DFT results

| Formula | Symmetry | Case | Method | Remark | Result |
|---|---|---|---|---|---|
| Ni$_{3}$InSnS$_{2}$ | R$\bar{3}$m | +1.5% biaxial strain in the (0001) plane | DFT (PBEsol) | - | density of states within about 0.2 eV of the Fermi energy 0.508 states/eV per atom; total energy per atom referenced to zero strain 3.363 meV/atom; average in-plane normal stress (+ tensile, − compressive) 2.233 GPa |
| TiRh$_{7}$ | Fm$\bar{3}$m | -2% biaxial strain in the (110) plane | DFT (r2SCAN) | doubtful: the k-mesh, or the interpolation on it, may be too coarse | density of states within about 0.2 eV of the Fermi energy 0.816 states/eV per atom |
| ZrTaGa4 | P6/mmm | - | r2SCAN+SOC | - | ΔH$_{f}$ -0.2 eV/atom |
| Ir$_{5}$Au | Cmmm | - | SevenNet-l3i5 (machine-learned potential) | - | arithmetic mean of the Voigt and Reuss shear moduli 72.01 GPa; Young's modulus (Voigt–Reuss–Hill average) 197.7 GPa; Poisson's ratio (Voigt–Reuss–Hill average) 0.373; polycrystalline longitudinal sound velocity 4.093 km/s; transverse elastic wave velocity in the polycrystal 1.843 km/s; Debye temperature from elastic constants 250.3 K |
| NbPd$_{5}$Si | P4/mmm | - | PET-OMat-S (machine-learned potential) | - | second-order elastic constant C$_{44}$ 71.04 GPa; Poisson's ratio (Voigt–Reuss–Hill average) 0.350; polycrystalline longitudinal sound velocity 5.014 km/s; transverse elastic wave velocity in the polycrystal 2.410 km/s; Debye temperature from elastic constants 322.9 K |
| Ba$_{3}$Ni$_{2}$O$_{5}$ | Immm | - | DFT (r2SCAN) | - | density of states within about 0.2 eV of the Fermi energy 0.351 states/eV per atom; spin polarisation in the vicinity of the Fermi level -59.11 %; maximum local spin moment 0.497 μB |
| Ni3AgSb2Bi | Cm | +1.5% uniaxial strain along [001] | DFT (r2SCAN) | - | lattice parameter a 12.44 angstrom; b-axis length 4.085 angstrom; c-axis lattice parameter 5.117 angstrom; density ρ 9.558 g/cm^3; mean NN distance 2.557 angstrom; minimum first-shell distance around Ag 2.678 angstrom |
| CoAu$_{7}$ | I4/mmm | on the lattice of CoPd7 | DFT (r2SCAN) | - | magnetization M 0.3 Bohr magnetons per atom |
| ScNbMnFe | F-43m | - | vdW-DF-cx | - | density of states within about 0.4 eV of the Fermi energy 1.010 states/eV per atom; spin polarisation in the vicinity of the Fermi level -19.36 %; maximum local spin moment 0.303 μB |
| PbZrO$_{3}$ | Amm2 | +0.75% uniaxial strain along [001] | DFT (r2SCAN) | - | direction-averaged hole mass m$_{h}$ (harmonic mean) 0.617 mₑ; total energy per atom referenced to zero strain 0.359 meV/atom; σ (uniaxial, tension positive) 1.038 GPa |
| TaPCl | Cm | -2% biaxial strain in the (001) plane | DFT (LDA) | - | density of states within about 0.2 eV of the Fermi energy 0.373 states/eV per atom |
| MgYRh$_{2}$Sn$_{2}$ | P$\bar{3}$m1 | - | r2SCAN+SOC | - | density of states within about 0.2 eV of the Fermi energy 0.439 states/eV per atom |
| Fe9Al2Ge | P-3m1 | - | hybrid DFT (HSE06) | - | ΔH$_{f}$ -0.1 eV/atom |
| Co2NiAl5 | R-3m | at 1.5 GPa | DFT (PBEsol) | - | magnetization M 0.4 Bohr magnetons per atom |
| MgS | R3m | - | r2SCAN+rVV10 | - | direction-averaged hole mass m$_{h}$ (harmonic mean) 0.777 mₑ |
| CO2-III | Cmce | at 6 GPa | PBEsol+D3(BJ) | - | electron effective mass 1.24 mₑ |